formula & symmetry & case & method & surface energy [J/m2] \\
\hline
CdP$_{4}$ & P2$_{1}$/c, No. 14 & (111)-oriented surface & DFT (r2SCAN) & 0.65 \\